First-principles data

| compound | symmetry | case | theory | remark | substitution energy [eV] |
|---|---|---|---|---|---|
| zirconium nickel silicide Zr$_{2}$Ni$_{12}$Si$_{7}$ | P$\bar{3}$, no. 147 | zinc at the silicon position ($\mathrm{Zn_{Si}}$) (6-fold site), 1 out of 14 | GGA-PBEsol | - | 1.00 |
| AuSb2S2 | - | Te substituting for Sb (5-fold site) in a sheet, 1 in 8 | GGA-PBEsol | - | 1.05 |
| niobium sulfide Nb$_{3}$S$_{4}$ | P6$_{3}$/m, no. 176 | tin at the niobium position ($\mathrm{Sn_{Nb}}$), 1 out of 12 | optB88-vdW | doubtful: it includes the strain energy of another functional's geometry | 3.29 |
| 3R-molybdenum disulfide | - | bismuth at the molybdenum position ($\mathrm{Bi_{Mo}}$), 1 out of 12 | HSE06+D3(BJ) | doubtful: it includes the strain energy of another functional's geometry | 6.58 |